Calculated properties

Within mBJ, Cr substituting for Nb in KNbO3 (P4mm) (16.7% Cr) is found to have a total spin moment ms of the cell of 1 μ_B and a largest on-site spin moment of 0.788 μ_B.